First-principles data

Y4CoPd [C2/c] was studied in r2SCAN+rVV10, where its formation energy equals -0.30 eV/atom. Within PBEsol, ordered SrNiSn0.5Si0.25Ge1.25 [Cm] is found to have a formation energy of -0.54 eV/atom. Within r2SCAN+D3(BJ), ordered Ta0.25Nb0.75Se0.25S2.75 [Pm] is found to have a formation energy of -1.00 eV/atom. Within PET-OMat-S (machine-learned potential), Sr2PdAg [P21/m] is found to have a formation energy of -0.48 eV/atom. Cd4AsSe2I [I-4] was studied in rVV10 (remark: doubtful: it includes the strain energy of another functional's geometry), where its formation energy equals -0.46 eV/atom. Within PBEsol, Fe4NbZr [F-43m] is found to have a formation energy of -0.23 eV/atom. ScBiTe3 [R3m] was studied in rVV10, where its formation energy equals -0.69 eV/atom. Within r2SCAN, PtTaNbTe6 [Cm] (remark: doubtful: it includes the strain energy of another functional's geometry) is found to have a formation energy of -0.43 eV/atom. CuAg5 [P-3m1] was studied in PBEsol, where its formation energy equals 0.05 eV/atom. In8ZnAg3 [Pm-3m] was studied in r2SCAN+D4, where its formation energy equals -0.04 eV/atom. ordered AgInTe0.5S1.5 [C2] was studied in r2SCAN, where its formation energy equals -0.51 eV/atom. TiTa4C5 [Immm] was studied in PBEsol, where its formation energy equals -0.77 eV/atom. MoYN3 [Cmcm] was studied in optPBE-vdW, where its formation energy equals -1.09 eV/atom. Pt5Mo [Cmmm] was studied in mBEEF (remark: doubtful: it includes the strain energy of another functional's geometry), where its formation energy equals -0.22 eV/atom. Within vdW-DF2, HfS3 [P21/m] is found to have a formation energy of -1.36 eV/atom. BiGaNi2Ti2 [I-42d] was studied in SevenNet-l3i5 (machine-learned potential), where its formation energy equals -0.40 eV/atom.